Simulation summary

GGA-PBEsol run on MgTiAuAg (space group F-43m) finished: E_form = -0.31 eV per atom
GGA-PBEsol run on Mg2Zn3S3Te2 (space group R3m) finished: E_form = -0.84 eV per atom